Simulation summary

La3Mn2Si2N3 in I4/mmm, #139 by r2SCAN -> Bader partial charge averaged over La sites 1.76 e, Bader partial charge averaged over Mn sites 0.22 e, Bader partial charge averaged over Si sites 0.11 e, Bader partial charge averaged over N sites -1.98 e
LaRh2Al2 in P4/nmm, #129 by r2SCAN -> Bader partial charge averaged over La sites 1.57 e, Bader partial charge averaged over Rh sites -2.37 e, Bader partial charge averaged over Al sites 1.58 e
CsHgPuS3 in Cmcm by r2SCAN+rVV10 -> Bader partial charge averaged over Cs sites 0.83 e, Bader partial charge averaged over Hg sites 0.39 e, Bader partial charge averaged over Pu sites 1.81 e, Bader partial charge averaged over S sites -1.01 e
SrIn4Ga in Cmcm, #63 by r2SCAN -> Bader partial charge averaged over Sr sites 1.34 e, Bader partial charge averaged over In sites -0.22 e, Bader partial charge averaged over Ga sites -0.48 e
V6MnGa in Amm2 by r2SCAN -> Bader partial charge averaged over V sites 0.31 e, Bader partial charge averaged over Mn sites -0.80 e, Bader partial charge averaged over Ga sites -1.03 e
Ca2Pt4P3 in I-4m2, #119 by r2SCAN -> Bader partial charge averaged over Ca sites 1.46 e, Bader partial charge averaged over Pt sites -0.57 e, Bader partial charge averaged over P sites -0.21 e
Mg2MoO4(SeO3) in P21 by r2SCAN -> Bader partial charge averaged over Mg sites 1.78 e, Bader partial charge averaged over Mo sites 2.76 e, Bader partial charge averaged over Se sites 2.12 e, Bader partial charge averaged over O sites -1.20 e
Li3Mg2BrO6 in C2/m by r2SCAN -> Bader partial charge averaged over Li sites 0.90 e, Bader partial charge averaged over Mg sites 1.75 e, Bader partial charge averaged over Br sites 1.72 e, Bader partial charge averaged over O sites -1.32 e
SmAuAl in Pnma, #62 by r2SCAN -> Bader partial charge averaged over Sm sites 1.54 e, Bader partial charge averaged over Au sites -2.63 e, Bader partial charge averaged over Al sites 1.09 e
Ca2RuRhSi2 in P-4m2, #115 by r2SCAN -> Bader partial charge averaged over Ca sites 1.35 e, Bader partial charge averaged over Ru sites -1.03 e, Bader partial charge averaged over Rh sites -1.11 e, Bader partial charge averaged over Si sites -0.28 e
Sc6MgZr3 in P21/m, #11 by r2SCAN -> Bader partial charge averaged over Sc sites 0.86 e, Bader partial charge averaged over Mg sites -0.32 e, Bader partial charge averaged over Zr sites -1.61 e
Ag4Br5Cl2 in P-1, #2 by r2SCAN+rVV10 -> Bader partial charge averaged over Ag sites 0.67 e, Bader partial charge averaged over Br sites -0.35 e, Bader partial charge averaged over Cl sites -0.45 e
scandium oxyfluoride in Pnma, #62 by r2SCAN -> Bader partial charge averaged over Sc sites 2.15 e, Bader partial charge averaged over O sites -1.35 e, Bader partial charge averaged over F sites -0.81 e
La8RuIn2 in C2/m by r2SCAN -> Bader partial charge averaged over La sites 0.72 e, Bader partial charge averaged over Ru sites -2.14 e, Bader partial charge averaged over In sites -1.79 e
Y2Ni3AuSi4 in P-4m2, #115 by r2SCAN -> Bader partial charge averaged over Y sites 1.73 e, Bader partial charge averaged over Ni sites -0.79 e, Bader partial charge averaged over Au sites -1.32 e, Bader partial charge averaged over Si sites 0.06 e
Ca3AgAl3 in C2/m by r2SCAN -> Bader partial charge averaged over Ca sites 1.34 e, Bader partial charge averaged over Ag sites -1.68 e, Bader partial charge averaged over Al sites -0.78 e